Simulation summary

Q: What does PBE0-D3(BJ)//ωB97X-D3(BJ) give for the homogeneous gas-phase protolytic reaction between W(OH)₃Cl₂ and H₂O producing W(OH)₄Cl and HCl (remark: the same calculation in ωB97M-V missed its lab check on activation energies; the saddle lies below the separated products; a structure keeps a stray imaginary mode; strong spin-orbit coupling is left out)?
A: The activation enthalpy ΔH‡ at 298 K for the doublet pathway from isolated reactants is 9.6 kJ mol⁻¹.

Task: estimate the r2SCAN-D4//ωB97X-D3(BJ) result for the gas-phase hydride-for-chloride exchange Cp2WH2 + SiCl₄ → Cp2WHCl + SiHCl₃ (remark: not checked against measurements).
Answer: H(TS) − H(separated reactants) at 298 K on the singlet (S = 0) surface 144.2 kJ mol⁻¹